DFT results

A neutral vacant ruthenium site (Va$_\text{Ru}$) (site 3 of 3) in IrRu$_7$Si$_8$ in Fmmm, no. 69 (32-atom host supercell, chemical potentials taken from the elemental phases) was studied in mBEEF (remark: doubtful: it includes the strain energy of another functional's geometry), where its defect formation energy equals 2.40 eV.

Within GGA-PBEsol, a neutral cobalt-on-antimony antisite defect (Co$_\text{Sb}$) in CoPdSb$_2$ in P$\bar{3}$m1, no. 164 (36-atom host supercell, chemical potentials taken from the elemental phases) is found to have a defect formation energy of 2.07 eV.

Within r²SCAN, a neutral copper-on-chromium antisite defect (Cu$_\text{Cr}$) in Cr$_2$CuO$_4$ in Fd$\bar{3}$m, no. 227 (28-atom host supercell, chemical potentials taken from the elemental phases) (remark: doubtful) is found to have a defect formation energy of 4.16 eV.

A neutral Ca-on-In antisite in CaCu4In in F-43m (24-atom cell, from the pure elements) was studied in r2SCAN+SOC (remark: doubtful: it includes the strain energy of another functional's geometry), where its defect formation energy equals 0.86 eV.

A neutral lanthanum-on-cadmium antisite defect (La$_\text{Cd}$) in CdCsLaTe$_3$ in Cmcm, no. 63 (36-atom host supercell, chemical potentials taken from the elemental phases) was studied in GGA-PBEsol, where its defect formation energy equals -0.40 eV.

Within r²SCAN, a neutral germanium-on-arsenic antisite defect (Ge$_\text{As}$) in As$_3$Ge$_3$Sc$_{10}$ in P$\bar{6}$2m, no. 189 (32-atom host supercell, chemical potentials taken from the elemental phases) is found to have a defect formation energy of 0.81 eV.

A neutral vacant scandium site (Va$_\text{Sc}$) in IrO$_6$Sc$_3$ in R$\bar{3}$, no. 148 (40-atom host supercell, chemical potentials taken from the elemental phases) was studied in LDA (remark: doubtful: it includes the strain energy of another functional's geometry), where its defect formation energy equals 9.01 eV.

A neutral Ag-on-Pt antisite in PtPdAgGa in P4mm (32-atom cell, from the pure elements) was studied in r²SCAN, where its defect formation energy equals 0.91 eV.

A neutral selenium-on-arsenic antisite defect (Se$_\text{As}$) (site 3 of 3) in As$_5$Sc$_6$Se in C2/m, no. 12 (36-atom host supercell, chemical potentials taken from the elemental phases) was studied in HSE (remark: doubtful: it includes the strain energy of another functional's geometry), where its defect formation energy equals -0.51 eV.

A neutral vacant vanadium site (Va$_\text{V}$) (site 3 of 7) in Mo$_3$V$_{13}$ in Amm2, no. 38 (molybdenum-rich, 32 atoms/cell) was studied in WC (remark: doubtful: it includes the strain energy of another functional's geometry), where its defect formation energy equals 3.05 eV.

A neutral vacant germanium site (Va$_\text{Ge}$) (site 1 of 3) in Ge$_3$Si$_8$Sn$_3$ in R3m, no. 160 (42-atom host supercell, chemical potentials taken from the elemental phases) was studied in PET-OMat-S (machine-learned potential), where its defect formation energy equals 3.44 eV.

Within GGA-PBEsol, a neutral interstitial xenon atom (Xe$_\text{i}$) in Al$_2$BeTe$_4$ in I$\bar{4}$, no. 82 (35-atom host supercell, chemical potentials taken from the elemental phases) is found to have a defect formation energy of 4.22 eV.

A neutral vacant tellurium site (Va$_\text{Te}$) in OSeTe in P2$_1$/m, no. 11 (24-atom host supercell, chemical potentials taken from the elemental phases) was studied in SevenNet-l3i5 (machine-learned potential) (remark: doubtful: it includes the strain energy of another functional's geometry), where its defect formation energy equals 1.00 eV.

Within HSE06+D3(BJ), a neutral vacant sulfur site (Va$_\text{S}$) (site 4 of 4) in S$_8$Sn$_3$Ta in P2/m, no. 10 (24-atom host supercell, chemical potentials taken from the elemental phases) (remark: doubtful: it includes the strain energy of another functional's geometry) is found to have a defect formation energy of 2.60 eV.

Within r²SCAN, a neutral vacant iridium site (Va$_\text{Ir}$) (4-fold site) in B$_5$Cr$_2$Ir$_3$ in Imm2, no. 44 (50-atom host supercell, chemical potentials taken from the elemental phases) is found to have a defect formation energy of 3.42 eV.

A neutral yttrium-on-aluminum antisite defect (Y$_\text{Al}$) (14-fold site) in Al$_5$LaY$_4$ in P4/mmm, no. 123 (40-atom host supercell, chemical potentials taken from the elemental phases) was studied in r²SCAN, where its defect formation energy equals 1.59 eV.

Within r2SCAN+D3(BJ), a neutral vacant indium site (Va$_\text{In}$) (site 3 of 5) in GaIn$_5$S$_2$Se$_4$ in P3m1, no. 156 (36-atom host supercell, chemical potentials taken from the elemental phases) is found to have a defect formation energy of 2.88 eV.

A neutral interstitial nitrogen atom (N$_\text{i}$) in InTe$_8$Zr$_4$ in R$\bar{3}$m, no. 166 (26-atom host supercell, chemical potentials taken from the elemental phases) was studied in PET-OMAD-S (machine-learned potential), where its defect formation energy equals -0.14 eV.

A neutral Ti vacancy (site 2 of 5) in Ti12PtIn3 in P4/mmm (32-atom cell, from the pure elements) was studied in HSE (remark: doubtful: it includes the strain energy of another functional's geometry), where its defect formation energy equals 1.59 eV.

A neutral interstitial hydrogen atom (H$_\text{i}$) in ordered ScP$_{0.5}$As$_{0.5}$ in P4/mmm, no. 123 (32-atom host supercell, chemical potentials taken from the elemental phases) was studied in GGA-PBEsol, where its defect formation energy equals 0.52 eV.

Within r2SCAN+D3(BJ), a neutral Ar interstitial in ZrVI6 in P-31m (24-atom cell, from the pure elements) (remark: not the ground state) is found to have a defect formation energy of 1.41 eV.

Within PET-OMAD-S (machine-learned potential), a neutral Pb vacancy (site 2 of 4) in Mg3Pb5S8 in Amm2 (32-atom cell, from the pure elements) is found to have a defect formation energy of 1.60 eV.

Within GGA-PBEsol, a neutral vacant silicon site (Va$_\text{Si}$) in SrSi2-type BaSi$_2$ (silicon-rich, 24 atoms/cell) is found to have a defect formation energy of 1.12 eV.

A neutral vacant antimony site (Va$_\text{Sb}$) in ordered AlAs$_{0.8}$Sb$_{0.2}$ in Cm, no. 8 (50-atom host supercell, chemical potentials taken from the elemental phases) was studied in GGA-PBEsol, where its defect formation energy equals 2.77 eV.